{"compound": "KRb2Bi", "space_group": "F-43m", "method": "DFT (LDA)", "remark": "doubtful: the cell and its end members may not have kept one structure", "energy of mixing from Rb3Bi and K3Bi in the Fm-3m structure [meV/atom]": -7.337}